Computed values

A complex of an O atom occupying a S lattice site and a S vacancy in molybdenite (MoS<sub>2</sub>) (space group P6<sub>3</sub>/mmc, #194) (2H, expt. lattice, q = 0, defect point group C_3v) was studied in RPBE, where its ⟨d(O–Mo)⟩ over 3 Mo neighbors of the defect O equals 2.057 angstrom.